{"compound": "gas-phase dissociative ionization e⁻ + InHMeCl → InMeCl + H⁺ + 2 e⁻", "method": "CCSD(T)//ωB97X-D3(BJ)", "remark": "not checked against measurements", "reaction threshold energy from thermochemistry at 0 K [eV]": 16.51}